Simulation summary

Compound  Symmetry  System  Theory  Remark  Result
Sc3GaO6  R-3  (14-50) surface, ending in O over Sc3O5, from the bulk band edges  HSE  -  electron affinity χ 0.77 eV
high-temperature clinoenstatite (MgSiO3)  C2/c  Si on Mg's site, site 4e at 0 0.1 0.25, in the growth that favours it most  r²SCAN with HSE06 band edges  further charges may be stable  formation energy with the Fermi level at midgap 1.55 eV
InO₄Sb  P2₁/c, #14  indium on the antimony site (In_{Sb}), Δμ at the growth limit of lowest defect ΔH_f  r²SCAN with HSE06 band edges  further charges may be stable  ΔE_f(q = 0) with the Fermi energy at the VBM 4.90 eV; ΔE_f(q = -1) with the Fermi energy at the VBM 4.98 eV; ΔE_f(q = -2) with the Fermi energy at the VBM 6.62 eV
O₄SiZr  -  hydrogen interstitial migration, zircon-type, q=-1  RPA+ on HSE06's orbitals  this method missed its lab check  3D migration barrier 0.32 eV